Simulation summary

We ran PBEsol on Ti3Ir2PdAl3 (P-62m) and found that its bulk elastic modulus is 181 GPa.

We ran PET-MAD-S 1.6 (machine-learned potential) on Li2RaPbSe4 (I-42m) and found that its bulk elastic modulus is 28 GPa.

We ran MACE-MPA-0 (machine-learned potential) on HfTa3Pd2Si4 (Cm) and found that its bulk elastic modulus is 240 GPa.

When KSrCO3F (P-6m2) is calculated with PBEsol, the bulk elastic modulus is 49 GPa.